{"compound": "the aqueous conversion of [Zr(C3H2O4)(OH)3(H2O)]⁻ (distorted octahedral, singlet, ligand bound by 2 carboxyl O) to [Zr(C3H2O4)(OH)3]⁻ (trigonal bipyramidal, singlet, ligand bound by 2 carboxyl O)", "system": "balanced by liquid water; ligand, in any protonation state: malonate", "method": "PBE0-D3(BJ)/SMD//B3LYP-D4 with no outer waters", "remark": "not checked against measurements", "standard Gibbs energy change at 25 °C [kJ/mol]": 8.8}
{"compound": "aqueous conversion of [Zn(C2H4NO2)(H2O)4]⁺ (octahedral, singlet, ligand bound by 1 O on N and 1 carbonyl O, protonated at amide N) to [Zn(C2H4NO2)(H2O)3]⁺ (trigonal bipyramidal, singlet, ligand bound by 1 O on N and 1 carbonyl O, protonated at amide N)", "system": "balanced by liquid water; ligand, in any protonation state: acetohydroxamate", "method": "r2SCAN-D4/SMD//B3LYP-D4 with no outer waters", "remark": "not checked against measurements", "standard Gibbs energy change at 25 °C [kJ/mol]": 7.6}